{"compound": "RuTiCaSrO6", "space_group": "Pmmm, orthorhombic", "method": "PBEsol", "remark": "doubtful: the cell and its end members may not have kept one structure", "Sr2TiRuO6–Ca2TiRuO6 mixing energy (P4/mmm endmembers as reference) [meV per atom]": 0.501}